DFT results

compound, case, functional, remark, ratio of free-electron concentration to dopant concentration
"tungsten-doped anatase TiO2 (I41/amd), 6.25% Ti-site substitution, 1.8×10²¹ cm⁻³", "periodic array of neutral dopants, at the undoped r2SCAN lattice, no spin-orbit coupling", r2SCAN meta-GGA, not checked against measurements, 2